Computed values

According to r2SCAN+rVV10, CO (#62) has a magnetization M of 0.00 μB/atom.

According to r2SCAN, zirconium copper germanide (Zr4CuGe) (#97) has a magnetization M of 0.00 μB/atom.

According to r2SCAN, tantalum niobium boride (TaNb4B6) (#38) has a mean atomic volume of 10.8 Å³/atom.

At the HSE06+D3 level, zinc indium tin phosphide (ZnIn2SnP4) (#121) shows a magnetization M of 0.00 μB/atom.

At the HSE06 with spin-orbit coupling level, MgGa2Se4 (I-4) shows a HSE06 spin splitting at the conduction band minimum of 0.000 meV, a CBM k-linear spin-splitting strength (HSE06+SOC) of 0.03 eV Å, a proportion of Rashba-type spin texture at the CB edge calculated with HSE06 of 0.00 %, a ΔE_valley (VBM, HSE06) of 0.000 meV and an E_g^dir − E_g (HSE06+SOC) of 0.00 eV.

At the HSE06 level, SrCa4O5 (C2/m) shows a theoretical smallest direct band-gap energy E_g,dir of 5.48 eV.

At the PBEsol level, Lu7Nb8CrC16 (P-1) shows a mean atomic volume of 11.9 Å³/atom.

According to r2SCAN, copper gallium aluminum sulfide (Cu2GaAlS4) (#82) has an E_f of -0.84 eV per atom.

At the r2SCAN+rVV10 level, lead zirconium oxide (PbZrO4) (#65) shows an E_f of -2.37 eV per atom.

According to r2SCAN+rVV10, the (10-1) surface of KTl2BSe3 (P21/m) has an ionization energy of 4.40 eV.

At the r2SCAN+rVV10 level, niobium telluride (Nb2Te) (#12) shows a bulk modulus B of 117 GPa.

According to r2SCAN+U, the corundum-type Ga2O3 (01-15) surface has a γ_surf of 1.56 J/m2.